Computed values

ordered Rb0.5Na0.5LiS (P4mm)
functional: PBEsol
harmonic average of the effective mass of holes over crystal directions: 1.074 m0
Voigt–Reuss–Hill shear modulus: 14.13 GPa
aggregate Young's modulus Y (VRH): 35.68 GPa
elastic constant C11: 62.72 GPa
elastic constant C12: 4.38 GPa

CsCl-type LiPd (Pm-3m), +3% biaxial strain in the (111) plane, other dimensions held
functional: TPSS
D(E) averaged from about 0.2 eV below to about 0.2 eV above EF: 0.351 states/eV per atom
mean carrier speed at the Fermi energy: 7.481 10⁵ m/s
E(ε) − E(0): 10.80 meV/atom
average in-plane stress (tensile positive): 5.127 GPa